oxygen vacancy with 2 incorporated hydrogen atoms near the interface of amorphous Al₂O₃ on amorphous InGa₃Zn₂O₈, 4.9 Å into the a-InGa₃Zn₂O₈ from interface 1 | r2SCAN (remark: one site in one model; a lower structure may be missing; the passivant doesn't stay bonded at the defect; a nearby site is lower; a lower state of another sort isn't counted; includes a wider rearrangement of the stack; an unsure charge correction; not checked against measurements) | binding energy (positive if bound) relative to 2 separate atoms of interstitial H 5.5 Å into the amorphous InGa₃Zn₂O₈, Fermi level at the VBM of amorphous InGa₃Zn₂O₈: -0.44 eV | EB (bound if positive) relative to 2 separate interstitial H atoms at 5.5 Å in a-InGa₃Zn₂O₈, for EF = E_midgap(a-InGa₃Zn₂O₈): -0.44 eV | binding energy (positive if bound) relative to 2 separate atoms of interstitial H 5.5 Å into the amorphous InGa₃Zn₂O₈, Fermi level at the CBM of amorphous InGa₃Zn₂O₈: -0.44 eV